Simulation summary

PET-MAD-S 1.6 (machine-learned potential) gives orthorhombic cobalt digermanide in Cmce, no. 64 (+1.5% (100) biaxial strain) a strain-induced change in total energy of 4.281 meV atom⁻¹ and a mean in-plane stress σ_∥ (positive = tensile) of 3.279 GPa. LDA (VWN) gives orthorhombic PdAg in Pmma, no. 51 a DOS within ~0.4 eV of E_F of 0.651 states/eV per atom. GLLB-SC gives tetragonal In₂AlN₃ in I4̄m2, no. 119 (+1.5% (001) biaxial strain, out-of-plane dimension fixed) a computed lowest direct bandgap of 1.205 eV. LDA predicts that triclinic CaTlSbBr₅Cl in P1, no. 1 (remark: doubtful) has an electron effective mass of 0.80 m0. rSCAN predicts that Ag2Al in Fm-3m has a V/N of 18.9 A^3/atom. PBEsol+DMFT gives CrMoNi8 in P4/m a max. long-lived d moment (PM state) of 0.985 Bohr magnetons, a largest instantaneous d-shell magnetic moment of 2.344 Bohr magnetons and an effective mass enhancement of 1.659. r2SCAN+rVV10 predicts that trigonal VSnTaS₆ in P3m1, no. 156 has a formation energy of -0.94 eV per atom. HSEsol predicts that cubic titanium monoaluminide in Pm3̄m, no. 221 (in the FeAl lattice) (remark: without LO-TO splitting) has a highest Γ-point phonon frequency of 510 cm-1. CHGNet 0.3.0 (machine-learned potential) gives tetragonal NiCuN in P4/nmm, no. 129 (pressure: 12 GPa) (remark: without LO-TO splitting) a highest Γ-point phonon frequency of 529 cm-1. MS2 predicts that monoclinic Pb₃SeTe₂ in C2/c, no. 15 has a computed E_gap of 0.65 eV. r2SCAN gives Ruddlesden–Popper Sr₃Ti₂O₇ (+0.75% [100]/[001] shear strain) (remark: without LO-TO splitting) a highest Γ-point phonon frequency of 689 cm-1. rev-vdW-DF2 gives LaPdTe in P-6m2 a lowest Γ-point phonon frequency excluding acoustic modes (imaginary reported as negative) of 25.31 cm-1.